With PBEsol, we obtain for BiSb3Ge2O10 [P1] a K0 of 62 GPa.
Calculations on orthorhombic SiSn [Pmma] with PET-OMAD-S (machine-learned potential) yield a K0 of 58 GPa.
Calculations on tetragonal cesium niobate (CsNbO3) [P4mm] with MACE-MPA-0 (machine-learned potential) yield a K0 of 57 GPa.
With HSE06+D3(BJ), we obtain for hexagonal NbMo3Se8 [P-6m2] a K0 of 67 GPa.
With PET-MAD-S 1.6 (machine-learned potential), we obtain for tetragonal Mg2HgZnS4 [P-4m2] a K0 of 61 GPa.
With PBEsol, we obtain for rhombohedral FeAuF6 [R-3] a K0 of 16 GPa.
Calculations on orthorhombic HfZr2CN2 [Immm] with PBEsol yield a K0 of 261 GPa.
Calculations on InScB2N4 [I-42m] with PET-OMAD-S (machine-learned potential) yield a K0 of 213 GPa.